scalar-relativistic r2SCAN run on pair of neutral Ne and S atoms in vacuum, lowest-energy electronic solution found, vs. two non-interacting atoms (remark: not checked against measurements) finished: interaction energy at a separation of 1.4 Å = 6.311 eV, interaction energy at a separation of 1.5 Å = 4.593 eV, interaction energy at a separation of 1.6 Å = 3.509 eV, interaction energy at a separation of 1.8 Å = 2.410 eV, interaction energy at a separation of 2 Å = 1.181 eV, interaction energy at a separation of 2.2 Å = 0.555 eV
harmonic transition-state theory on RPBE//rev-vdW-DF2 run on reaction CH2N(C)CH2* → CH2NC* + CH2* on Ni-terminated δ-Ni2Si(100) (axes b < a < c) finished: log10(k_f/s⁻¹) at 200 °C = 4.3, log10(k_f/s⁻¹) at 300 °C = 6.0, log10(k_f/s⁻¹) at 400 °C = 7.3, log10(k_rev/s⁻¹) at 300 °C, per site at unit coverages = -1.8